Computed values

Formula	Symmetry	Case	Method	DOS within ~0.4 eV of E_F [states/eV per atom]
triclinic SnGe13	P1, No. 1	Ga substitutional on Ge (site 12 of 13), 1 in 26	HSE06	0.129